DFT results

Crystal; Space group; Functional; Lightness in the CIE L*a*b* color space; a* (CIELAB colour); b* value; Metric chroma C*ab
tetragonal YPt3P; P4mm; r2SCAN; 79; 2; 4; 5
HfNb3B4; Pmm2; r2SCAN; 75; 2; 3; 3
YIn; Cmcm; r2SCAN; 71; 0.00; 9; 9
monoclinic Y2Rh2Ge; C2/c; r2SCAN; 76; 0.00; 2; 2
orthorhombic MgPt3Cu2; Cmmm; r2SCAN; 80; 3; 2; 3
Ba2MgGa4Al3; P-4m2; r2SCAN; 80; 0.00; -2; 2
tetragonal Mn2Ni9Ge; P4/mmm; r2SCAN; 83; -1; 3; 3
monoclinic SrNi2Sn2; C2/m; r2SCAN; 74; 2; 11; 11